| Formula | Functional | Remark | Energy per cation relative to the crystalline oxide [eV] |
|---|---|---|---|
| amorphous SiO2/largely crystalline HfO2 with an oxide layer of 50% Sc and 50% Tc | r2SCAN | a learned potential made the glass; the threshold shift missed its lab check | 0.051 |